Compound & Space group & System & Theory & Remark & Result \\
\hline
rhombohedral ZnInGaO4 & R3m, rhombohedral & Re replacing In & r2SCAN with HSE06 band edges & - & zero phonon line (electron capture at charge +2) 1.52 eV; relaxation energy (electron capture at charge +2) 0.77 eV; mean phonon energy (electron capture at charge +2) 67 meV; lower bound on the Huang Rhys factor (electron capture at charge +2) 11.4; classical barrier to nonradiative capture (electron capture at charge +2) 0.19 eV; emission width at 300 K (electron capture at charge +2) 0.58 eV \\
a-SiO2 surface, OH coverage 4.1 nm⁻² & - & etch step (*O)3Si(OH) + HF(g) + NH3(g) → (*O)3SiF + H2O(g) + NH3(g) (HF replacing OH, with NH3 as the proton's relay), four-coordinate silicon site, initial bond distances to oxygen 1.60, 1.63, 1.64 and 1.64 Å, 1.45 nm² cell & transition-state theory on ωB97M-V//r2SCAN+rVV10 with a CCSD(T) cluster correction & r2SCAN+rVV10 missed its lab check on barriers; a higher saddle may lie on the way; one patch of a glass that a learned potential made; one site of one small amorphous model; the products lie above the transition state; the surface is metastable, as it has a lower form & log10 of the rate constant of crossing the barrier in s⁻¹ (from the adsorbed state, 25 °C) -2.7; log10 of the rate constant of crossing the barrier in s⁻¹ (from the adsorbed state, 250 °C) 3.8; log10 of the rate constant of crossing the barrier in s⁻¹ (from the adsorbed state, 600 °C) 7.4 \\
Ru & - & Ru vacancy hopping, path: a nearest-neighbour hop in the basal plane & DFT-r2SCAN & the same calculation in PBEsol missed its lab check & migration volume (positive if pressure raises the barrier) 2.9 Å³; slope of the migration barrier with tensile biaxial strain in the (001) plane -81 meV/%; slope of the migration barrier with tensile strain under uniaxial stress along [100] (minimum over orientations) -57 meV/%; slope of the migration barrier with tensile strain under uniaxial stress along [100] (maximum over orientations) 25 meV/% \\
alpha-Al2O3 & R-3c, rhombohedral & Ga–O defect pair (Ga_{Al}–O_{i}), q = -2 & DFT-r2SCAN & - & Bader charge of Al (one atom 2.8 Å from the defect's centre) 2.51 e; Bader charge of O (one atom 3.2 Å from the defect's centre) -1.57 e; Bader charge of O (one atom 3.4 Å from the defect's centre) -1.67 e; Bader charge of O (one atom 3.7 Å from the defect's centre) -1.61 e; Bader charge of Al (one atom 3.7 Å from the defect's centre) 2.52 e; Bader charge of O (one atom 3.8 Å from the defect's centre) -1.68 e \\